* Mg2LaNi (space group Cmcm, #63), (001)-oriented surface, thickness t = 12.4 Å: PBEsol density of states within about 0.2 eV of the Fermi level 0.548 states/eV per atom
* fluorite-type CoSi2 (space group Fm-3m, #225), (110)-oriented surface, thickness t = 9.4 Å: PBE density of states within about 0.2 eV of the Fermi level 0.539 states/eV per atom
* GeNiSi (space group F-43m, #216), (110)-oriented surface, thickness t = 7.8 Å: LDA density of states within about 0.2 eV of the Fermi level 0.281 states/eV per atom
* Mn3Ir (space group P63/mmc), (0001) surface, 4.0 Å film: vdW-DF-cx (remark: doubtful) density of states within about 0.2 eV of the Fermi level 1.172 states/eV per atom
* Co2HfSi2 (space group I4/mmm, #139): PBE density of states within about 0.2 eV of the Fermi level 0.492 states/eV per atom
* CoAg (space group R-3m, #166), (10-10)-oriented surface, thickness t = 3.9 Å: r2SCAN density of states within about 0.2 eV of the Fermi level 0.749 states/eV per atom, spin polarisation near the Fermi level -62.15 %, largest spin moment on one atom 2.115 μB
* Ni2ZnGa (space group P4/mmm, #123), (110)-oriented surface, thickness t = 10.1 Å: WC density of states within about 0.2 eV of the Fermi level 0.564 states/eV per atom
* Zr3Al (space group P6_3/mmc, #194): rSCAN density of states within about 0.2 eV of the Fermi level 0.789 states/eV per atom
* MgCuO2 (space group I4_1/amd, #141), (001)-oriented surface, thickness t = 4.5 Å: PBE density of states within about 0.2 eV of the Fermi level 0.430 states/eV per atom
* MoC, (11-20)-oriented film, roughly 7 Å in thickness, outermost C sites occupied by P: r2SCAN density of states within about 0.2 eV of the Fermi level 0.531 states/eV per atom
* stage-1 LiC6, (10-10)-oriented surface, thickness t = 14.9 Å: PBEsol density of states within about 0.2 eV of the Fermi level 0.251 states/eV per atom
* GeGaSbTe4 (space group R3m, #160), atomically thin sheet, number of layers: 1: r2SCAN (remark: doubtful) density of states within about 0.2 eV of the Fermi level 0.582 states/eV per atom
* IrRhPd2 (space group C2/m, #12), (010)-oriented surface, thickness t = 8.1 Å: LDA density of states within about 0.2 eV of the Fermi level 1.611 states/eV per atom
* WC-type NbN (space group P-6m2, #187), (11-20)-oriented surface, thickness t = 8.8 Å: PBE density of states within about 0.2 eV of the Fermi level 0.553 states/eV per atom
* ZnPt (space group P213), (001) surface, 9.7 Å film: PBE density of states within about 0.2 eV of the Fermi level 0.366 states/eV per atom
* CeRh2P2 (space group P4/nmm, #129): PBEsol (remark: doubtful) density of states within about 0.2 eV of the Fermi level 0.876 states/eV per atom